{"formula": "Y3CuGeSe7", "sg": "P6_3, #173", "case": "self-trapped hole (STH)", "xc": "DFT-r2SCAN", "polaron stabilization energy [eV]": 0.01, "trap level above the valence band edge [eV]": 0.26, "energy cost of the lattice distortion [eV]": 0.25}
{"formula": "α-Np", "case": "(010) face, terminated by Np over Np", "xc": "DFT-r2SCAN", "work function Φ [eV]": 3.60}
{"formula": "CuTiPSe5", "sg": "P-1, #2", "case": "nitrogen-on-selenium substitution, 2i site, fractional coordinates 0.06, 0.23, 0.53, growth regime where this defect forms most readily", "xc": "r2SCAN+rVV10 with HSE06 band edges", "remark": "further charges may be stable", "formation energy (charge -1, Fermi level at VBM) [eV]": 2.15}
{"formula": "HoFe4Al8", "sg": "I4/mmm", "case": "(101) surface, ending in Al over Fe2Al2", "xc": "DFT-r2SCAN", "work function Φ [eV]": 4.28}
{"formula": "HfRuSi", "sg": "P-62m, #189", "case": "(10-10) face, terminated by Hf over Si", "xc": "DFT-r2SCAN", "work function Φ [eV]": 4.05}
{"formula": "Sr7Zr(BO3)6", "sg": "R-3", "case": "Li on Sr's site, site 18f at 0.04 0.46 0.32", "xc": "r2SCAN with HSE06 band edges", "remark": "further charges may be stable", "no-phonon line energy for electron trapping by the defect in charge state 0 [eV]": 4.10, "Franck-Condon shift dFC for capture of an electron by a center of charge 0 [eV]": 1.39, "mean phonon energy ħω for electron capture at q = 0 [meV]": 82, "HR factor S, lower limit (e⁻ capture, charge state 0)": 16.8, "classical electron capture barrier for charge state 0 [eV]": 1.33, "vertical emission energy for radiative electron capture by the 0 state [eV]": 2.71}
{"formula": "alpha-quartz GeO2", "sg": "P3121", "case": "F on O's site next to a vacancy of Ge", "xc": "DFT-HSE06", "remark": "F_O–v_Ge can rearrange into a lower defect", "metastable (−/2−) charge transition level above the VBM [eV]": 4.68, "metastable (−/2−) charge transition level below the CBM [eV]": 0.79}
{"formula": "CuAuGa2O4", "sg": "P-6m2, #187", "case": "hydrogen at an interstitial site, under the most favorable growth conditions for the defect", "xc": "r2SCAN with HSE06 band edges", "formation energy (charge +1, Fermi level at VBM) [eV]": 1.06, "formation energy (charge 0, Fermi level at VBM) [eV]": 1.83, "formation energy (charge -1, Fermi level at VBM) [eV]": 3.42}
{"formula": "CdIn4As4S", "sg": "R3m, #160", "case": "(11-20) face, terminated by CdIn4As4S over CdIn4As4S, from the bulk band edges", "xc": "r2SCAN+rVV10", "ionization energy [eV]": 5.06}
{"formula": "Mg5In2", "sg": "Ibam", "case": "(110) surface, ending in Mg over In", "xc": "DFT-r2SCAN", "surface energy γ [J/m2]": 0.62}
{"formula": "DyPd2Sn", "sg": "Fm-3m", "case": "(111) surface, ending in half a plane of Dy over Pd", "xc": "DFT-r2SCAN", "work function Φ [eV]": 2.73}
{"formula": "ferroelectric orthorhombic HfO2", "case": "defect pair of an aluminum-on-hafnium substitution and a silicon-on-hafnium substitution", "xc": "DFT-r2SCAN", "binding energy Eb (Al_{Hf}^× + Si_{Hf}^× → (Al_{Hf}-Si_{Hf})^×, energy released on pairing) [eV]": 0.67, "binding energy Eb (Al_{Hf}′ + Si_{Hf}^× → (Al_{Hf}-Si_{Hf})′, energy released on pairing) [eV]": 0.68, "binding energy Eb (Al_{Hf}′ + Si_{Hf}′′ → (Al_{Hf}-Si_{Hf})′′′, energy released on pairing) [eV]": 0.38}
{"formula": "SiSe2", "sg": "I4/mcm, #140", "case": "antisite selenium on the silicon sublattice", "xc": "r2SCAN+rVV10 with HSE06 band edges", "remark": "further charges may be stable", "(0/−) charge transition level above the VBM [eV]": 1.64, "(0/−) charge transition level below the CBM [eV]": 0.86, "(−/2−) charge transition level above the VBM [eV]": 2.15, "(−/2−) charge transition level below the CBM [eV]": 0.35}
{"formula": "Sc2CF2", "sg": "P-3m1", "case": "Sc vacancy", "xc": "r2SCAN+rVV10 with HSE06 band edges", "(2−/3−) charge transition level above the VBM [eV]": 1.19, "(2−/3−) charge transition level below the CBM [eV]": 0.67}
{"formula": "ordered Mg0.25Cd0.25Zn0.5Se", "sg": "I-42m, #121", "case": "antisite zinc on the magnesium sublattice, under the most favorable growth conditions for the defect", "xc": "r2SCAN+rVV10 with HSE06 band edges", "E_form (EF at midgap) [eV]": -0.06}
{"formula": "alpha-quartz SiO2", "case": "defect pair of a carbon-on-oxygen substitution and a fluorine-on-oxygen substitution", "xc": "DFT-HSE06", "remark": "C_O–F_O(-1) has rearranged away from the named sites", "spin magnetic moment in the -1 charge state [μB]": 0}
{"formula": "BiSb7Te12", "sg": "C2/m, #12", "case": "fluorine-on-tellurium substitution, Wyckoff 8j, (x, y, z) = (0.03, 0.38, 0.35), defect E_f minimized over growth conditions", "xc": "r2SCAN+rVV10 with HSE06 band edges", "formation energy (charge +1, Fermi level at VBM) [eV]": 1.00, "formation energy (charge -1, Fermi level at VBM) [eV]": 1.74}
{"formula": "Rb4Au7Sn2", "sg": "R-3m, #166", "case": "(10-11) face, terminated by RbAu over 2 Au and, on the other side, terminated by Au over RbAu", "xc": "DFT-r2SCAN", "mean E_surf [J/m2]": 0.45, "azimuthally averaged mean surface stress (tensile > 0) [N/m]": 0.1}
{"formula": "Li2C6H4O8S2·2H2O", "sg": "P-1, #2", "xc": "DFT-HSE06", "calculated energy band gap of an isolated layer [eV]": 4.37}
{"formula": "PaHSeBr", "sg": "R3m, #160", "xc": "r2SCAN+rVV10", "exfoliation energy [meV Å⁻²]": 18.4, "exfoliation energy [meV per atom]": 61, "single-layer electronic density of states at the Fermi energy [per eV per atom]": 0.45, "ΔV_vac across the monolayer [eV]": 1.10}
{"formula": "TiW3", "sg": "Fm-3m, #225", "case": "Sn at infinite dilution", "xc": "DFT-r2SCAN", "remark": "it replaces W; with a chemical potential of -0.11 eV for the replaced atom", "enthalpy of dissolution of the solute from its elemental form [eV]": 0.17}
{"formula": "InSb(P2O7)2", "sg": "Pna2_1, #33", "xc": "DFT-r2SCAN", "volume per atom [Å^3/atom]": 12.8}
{"formula": "InGaZnO4", "sg": "P2/m, #10", "case": "vacancy on the gallium sublattice, compositionally ordered alloy", "xc": "DFT-HSE06", "remark": "v_Ga can rearrange into a lower defect; shallow levels aren't counted", "most negative stable charge state [e]": -3}
{"formula": "MgCd2ZnTe4", "sg": "I-4", "case": "Mg vacancy", "xc": "DFT-HSE06", "remark": "further charges may be stable", "(0/2−) charge transition level above the VBM [eV]": 0.74, "(0/2−) charge transition level below the CBM [eV]": 1.40}
{"formula": "BiCoSe", "sg": "P2_13, #198", "case": "bromine-on-selenium substitution", "xc": "r2SCAN with HSE06 band edges", "(+/0) charge transition level above the VBM [eV]": 0.79, "(+/0) charge transition level below the CBM [eV]": 0.03}
{"formula": "hexagonal Na3P", "case": "(10-11) face, terminated by Na over 2 Na, from the bulk band edges", "xc": "DFT-HSE06", "E_vac − E_CBM [eV]": 1.73}
{"formula": "LiCaYBr6", "sg": "P-31c", "case": "interstitial Br", "xc": "r2SCAN+rVV10 with HSE06 band edges", "full width at half maximum of the emission band at 300 K for electron capture at charge 0 [eV]": 0.65}
{"formula": "BaCO3", "sg": "Pmmn, #59", "case": "chlorine-on-oxygen substitution, Wyckoff position 4e (0.25, 0.55, 0.63), at the chemical potential limit most favorable to the defect", "xc": "r2SCAN with HSE06 band edges", "remark": "further charges may be stable", "E_form (EF at midgap) [eV]": 3.58}
{"formula": "MgInAlTe4", "sg": "I-4, #82", "case": "antisite magnesium on the indium sublattice", "xc": "r2SCAN+rVV10 with HSE06 band edges", "remark": "further charges may be stable", "number of unpaired electrons (q = 0)": 1, "number of unpaired electrons (q = -1)": 0.00}
{"formula": "monoclinic ZrO2", "sg": "P21/c", "case": "Y on Zr's site next to Y on Zr's site", "xc": "DFT-HSE06", "remark": "the host may rearrange around Y_Zr–Y_Zr(+1); the host may rearrange around Y_Zr(+1)", "binding energy Eb (Y_{Zr}^× + Y_{Zr}^• → (Y_{Zr}-Y_{Zr})^•, energy released on pairing) [eV]": 1.25}
{"formula": "Ba3CrO5", "sg": "I4/mcm, #140", "case": "(101) face, terminated by half a plane of O over O and Ba, from the bulk band edges", "xc": "DFT-HSE06", "ionization energy [eV]": 4.64}
{"formula": "GaAlN2", "sg": "P3m1", "case": "C on N's site, site 1b at 1/3 2/3 0.87, in the growth that favours it most", "xc": "r2SCAN with HSE06 band edges", "E_form (EF at midgap) [eV]": 2.23}